Formula	Space group	Case	Functional	Remark	Result
rhombohedral Mg₂InCr₃S₈	#166	phosphorus dopant on a sulfur site (P_S) (next to 3 Cr and 1 Mg), 1/16 substitution	r²SCAN	not the ground state	total spin moment m_s of the cell 17 μ_B; maximum local spin moment 2.908 μ_B
rhombohedral Ba₂NCl	#166	tellurium dopant on a chlorine site (Te_Cl), 1/7 substitution	r²SCAN+D3(BJ)	-	total spin moment m_s of the cell 1 μ_B; maximum local spin moment 0.158 μ_B
Mg3Cd4ZnO8	Pmm2	neutral Cd vacancy (site 2 of 3), 32-atom cell	PBEsol	doubtful: the moment doesn't fit the electron count, so bands are partly filled on this k-mesh	total spin moment m_s of the cell 1.747 μ_B; maximum local spin moment 0.224 μ_B
rhombohedral Cs₂TlTiCl₆	#148	neutral vacant cesium site (Va_Cs), cell size N_atoms = 30	r²SCAN+rVV10	-	total spin moment m_s of the cell 2 μ_B
rhombohedral CaNi₄O₈	#166	sulfur dopant on a nickel site (S_Ni) (site 1 of 2), 1/8 substitution	HSE12s	-	total spin moment m_s of the cell 6 μ_B; maximum local spin moment 1.784 μ_B
orthorhombic KCuS	#62	lead dopant on a copper site (Pb_Cu), 1/8 substitution	LDA	doubtful	total spin moment m_s of the cell 0.333 μ_B; maximum local spin moment 0.147 μ_B
rhombohedral Fe₂O₃ (ferric oxide)	#167	fluorine dopant on an oxygen site (F_O), dopant: F, 4.17%	LDA	doubtful: the cells may be in different spin or electronic states, so their differences needn't come from the stated change	total spin moment m_s of the cell 58.09 μ_B
RaSrBr4	R-3m	neutral Ra vacancy, 24-atom cell	PBEsol	doubtful	total spin moment m_s of the cell 0.449 μ_B; maximum local spin moment 0.052 μ_B
columbite titanium dioxide	-	iridium dopant on a titanium site (Ir_Ti), 1/8 substitution	rev-vdW-DF2	-	total spin moment m_s of the cell 1 μ_B; maximum local spin moment 0.562 μ_B
rhombohedral Nb₂Mn₃Ge	#166	neutral vacant germanium site (Va_Ge), cell size N_atoms = 24	PBEsol	doubtful	total spin moment m_s of the cell 7.204 μ_B
monoclinic H₃CuZnO₃Cl	#11	neutral interstitial hydrogen (Hᵢ), cell size N_atoms = 36	PBEsol	doubtful: the moment doesn't fit the electron count, so bands are partly filled on this k-mesh	total spin moment m_s of the cell 2.191 μ_B; maximum local spin moment 0.587 μ_B
monoclinic Sc₄In₂AlN₇	#8	neutral vacant scandium site (Va_Sc) (site 1 of 4), cell size N_atoms = 42	HISS	doubtful	total spin moment m_s of the cell 3 μ_B
Cs3AuO	P63/mmc	neutral Cs vacancy, 30-atom cell	Hartree-Fock	-	total spin moment m_s of the cell 1 μ_B; maximum local spin moment 0.399 μ_B
CsB3H8	Cmcm	Si substituting for B (5-fold site), 1 in 18	TASK	-	total spin moment m_s of the cell 1.011 μ_B; maximum local spin moment 0.194 μ_B
Hf2TiSnS8	P3m1	neutral S vacancy (site 8 of 8), 36-atom cell	rVV10	doubtful	total spin moment m_s of the cell 0.118 μ_B; maximum local spin moment 0.013 μ_B
tetragonal KMg₄Sb₃	#123	silver dopant on a magnesium site (Ag_Mg), 1/16 substitution	DD-r²SCANH	doubtful	total spin moment m_s of the cell 1 μ_B